Computed values

Task: estimate the r²SCAN result for the (11-20) surface plane of HfCoGa (space group P-62m).
Answer: surface energy 2.2 J/m^2

Q: What does r²SCAN give for the (110) surface of Nb4CrSi3 (space group I4/mcm)?
A: The surface energy is 2.4 J/m^2.

Q: What does r²SCAN give for the (0 1 0) surface plane of Ta3Ru4Cu (space group Pmmm)?
A: The surface energy is 2.6 J/m^2.

Q: What does r²SCAN give for the (1 0 0) surface plane of MgZnS2 (space group P-4m2)?
A: The surface energy is 0.6 J/m^2.

Task: estimate the r²SCAN result for the (113) surface of ZrCuSn2 (space group P4/nmm).
Answer: surface energy 1.1 J/m^2

Q: What does r²SCAN give for the (201) surface of MgZr2Ga2 (space group P4/mbm)?
A: The surface energy is 1.7 J/m^2.

Q: What does r²SCAN give for the (11-20) surface plane of Hg5SeS4 (space group R3m)?
A: The surface energy is 0.2 J/m^2.

Q: What does r²SCAN give for the (1 1 1) surface plane of Ca16CuSi7O32 (space group P1)?
A: The surface energy is 0.9 J/m^2.